{"formula": "cubic Nb6PtGa", "sg": "Pm-3, cubic", "xc": "HISS+SOC", "DOS within ~0.2 eV of EF [states/eV per atom]": 0.734}
{"formula": "InGa2N2As", "sg": "Imm2", "xc": "PBEsol", "DOS within ~0.2 eV of EF [states/eV per atom]": 0.160, "GH [GPa]": 38.60, "VRH Young's modulus [GPa]": 104.1, "ν (Hill average)": 0.349, "hardness (Vickers, empirical estimate) [GPa]": 5.828, "longitudinal sound velocity vl (polycrystalline) [km s⁻¹]": 5.171}
{"formula": "hexagonal SrPt2Zn3", "sg": "P6/mmm, hexagonal", "case": "[11-20]–[1-100] shear strain: +1.12%", "xc": "PBEsol", "DOS within ~0.2 eV of EF [states/eV per atom]": 0.346, "E_strained − E_unstrained [meV atom⁻¹]": 0.311, "τ [GPa]": 0.484}
{"formula": "cubic SrAlF6", "sg": "Fm-3m, cubic", "case": "(001)-plane biaxial strain: +3.6%", "xc": "PBEsol+D3(BJ)", "DOS within ~0.2 eV of EF [states/eV per atom]": 1.719, "E_strained − E_unstrained [meV atom⁻¹]": 16.22, "mean biaxial stress (tension positive) [GPa]": 3.826}
{"formula": "α-yttrium dicarbide", "case": "(001)-plane biaxial strain: +2%", "xc": "r2SCAN", "DOS within ~0.2 eV of EF [states/eV per atom]": 0.250, "average vF [10⁵ m/s]": 9.480, "E_strained − E_unstrained [meV atom⁻¹]": 8.640, "mean biaxial stress (tension positive) [GPa]": 4.730}
{"formula": "rock-salt gallium(III) phosphide", "xc": "HSE06", "DOS within ~0.2 eV of EF [states/eV per atom]": 0.463, "average vF [10⁵ m/s]": 8.518}
{"formula": "orthorhombic Sr2AgMg", "sg": "Amm2, orthorhombic", "xc": "PBEsol", "DOS within ~0.2 eV of EF [states/eV per atom]": 0.723, "average vF [10⁵ m/s]": 4.201, "GH [GPa]": 9.22, "VRH Young's modulus [GPa]": 24.52, "ν (Hill average)": 0.330, "longitudinal sound velocity vl (polycrystalline) [km s⁻¹]": 3.103}
{"formula": "cubic ZrAuPdAl", "sg": "F-43m, cubic", "xc": "r2SCAN", "DOS within ~0.2 eV of EF [states/eV per atom]": 0.423, "average vF [10⁵ m/s]": 6.027, "unscreened plasma energy averaged over polarisation directions [eV]": 4.986, "direction-averaged resistivity scaling figure of merit (ρ0λ) [10⁻¹⁶ Ω m²]": 13.02}
{"formula": "ZrNbSn", "sg": "I4/mmm", "case": "+3% biaxial strain in the (110) plane, other dimensions held", "xc": "WC", "DOS within ~0.2 eV of EF [states/eV per atom]": 0.631}
{"formula": "tetragonal TaRu2", "sg": "I4/mmm, tetragonal", "xc": "optB88-vdW", "DOS within ~0.2 eV of EF [states/eV per atom]": 0.884, "average vF [10⁵ m/s]": 3.961}
{"formula": "Pt2S3Te", "sg": "P3m1", "case": "+3% biaxial strain in the (0001) plane", "xc": "r2SCAN+D3(BJ)", "DOS within ~0.2 eV of EF [states/eV per atom]": 0.234, "E_strained − E_unstrained [meV atom⁻¹]": 18.78, "mean biaxial stress (tension positive) [GPa]": 5.082}
{"formula": "tetragonal Nb7Cu", "sg": "P4/mmm, tetragonal", "xc": "PBEsol", "remark": "doubtful: the average over energy may be far from the value at the Fermi level itself, and can even change the other way", "DOS within ~0.2 eV of EF [states/eV per atom]": 0.963}
{"formula": "MoInZn2", "sg": "P4/mmm", "xc": "LDA", "DOS within ~0.2 eV of EF [states/eV per atom]": 0.613}
{"formula": "Sn3Pb3Si2", "sg": "P3m1", "case": "+0.5% biaxial strain in the (0001) plane", "xc": "PBEsol", "DOS within ~0.2 eV of EF [states/eV per atom]": 0.224, "E_strained − E_unstrained [meV atom⁻¹]": 0.332, "mean biaxial stress (tension positive) [GPa]": 0.364}
{"formula": "trigonal CuInSb", "sg": "P3m1, trigonal", "xc": "WC", "DOS within ~0.2 eV of EF [states/eV per atom]": 0.427, "average vF [10⁵ m/s]": 10.31}
{"formula": "L12 Fe3Pt", "case": "(110)-plane biaxial strain: +2.4%", "xc": "LDA", "DOS within ~0.2 eV of EF [states/eV per atom]": 1.272, "average vF [10⁵ m/s]": 2.806, "DOS spin polarization near EF [%]": -47.01, "highest spin moment of any atom [μ_B]": 2.621, "experimental value": "unstrained Fe3Pt (ordered fcc, Pm-3m): ordered moment 2.7 μB (for Fe)"}
{"formula": "cubic SrCu4Ag", "sg": "F-43m, cubic", "case": "lattice fixed to that of SrPd4Ag", "xc": "WC", "DOS within ~0.2 eV of EF [states/eV per atom]": 0.509}
{"formula": "hexagonal BaAl2Sn3", "sg": "P6/mmm, hexagonal", "xc": "PBEsol", "remark": "doubtful: it relaxed to a cell whose proportions differ from the given one's by over 8%", "DOS within ~0.2 eV of EF [states/eV per atom]": 0.510, "unscreened plasma energy averaged over polarisation directions [eV]": 6.522, "ωp (basal plane) [eV]": 5.710, "Drude ħω_p (c-axis component) [eV]": 7.899, "direction-averaged resistivity scaling figure of merit (ρ0λ) [10⁻¹⁶ Ω m²]": 11.61, "ρ0λ within the basal plane [10⁻¹⁶ Ω m²]": 14.25}
{"formula": "tetragonal ordered PdIn0.5Al0.5", "sg": "P4/mmm, tetragonal", "xc": "r2SCAN", "DOS within ~0.2 eV of EF [states/eV per atom]": 0.305, "unscreened plasma energy averaged over polarisation directions [eV]": 7.525, "ωp (basal plane) [eV]": 7.825, "Drude ħω_p (c-axis component) [eV]": 6.884, "direction-averaged resistivity scaling figure of merit (ρ0λ) [10⁻¹⁶ Ω m²]": 9.417, "ρ0λ within the basal plane [10⁻¹⁶ Ω m²]": 8.630}
{"formula": "trigonal Hf3S2Se2Te2", "sg": "P3m1, trigonal", "xc": "rev-vdW-DF2", "DOS within ~0.2 eV of EF [states/eV per atom]": 0.222}
{"formula": "tetragonal V3Mo2Rh", "sg": "P4/mmm, tetragonal", "case": "lattice fixed to that of Ta3Mo2Rh", "xc": "PBEsol", "DOS within ~0.2 eV of EF [states/eV per atom]": 0.947, "unscreened plasma energy averaged over polarisation directions [eV]": 3.459, "ωp (basal plane) [eV]": 3.644, "Drude ħω_p (c-axis component) [eV]": 3.054, "direction-averaged resistivity scaling figure of merit (ρ0λ) [10⁻¹⁶ Ω m²]": 13.25, "ρ0λ within the basal plane [10⁻¹⁶ Ω m²]": 11.60}
{"formula": "trigonal HfW2C3", "sg": "P-3m1, trigonal", "case": "lattice fixed to that of HfNb2C3", "xc": "LAK", "DOS within ~0.2 eV of EF [states/eV per atom]": 0.492}
{"formula": "orthorhombic Co4ZrTaSi4", "sg": "Cmmm, orthorhombic", "case": "(001)-plane biaxial strain: +1.6%", "xc": "rev-vdW-DF2", "DOS within ~0.2 eV of EF [states/eV per atom]": 0.494, "E_strained − E_unstrained [meV atom⁻¹]": 8.681, "mean biaxial stress (tension positive) [GPa]": 6.579}
{"formula": "orthorhombic Ge7C", "sg": "Amm2, orthorhombic", "case": "(001)-plane biaxial strain: +0.8%", "xc": "HSE06", "DOS within ~0.2 eV of EF [states/eV per atom]": 0.063, "E_strained − E_unstrained [meV atom⁻¹]": 1.297, "mean biaxial stress (tension positive) [GPa]": 1.210}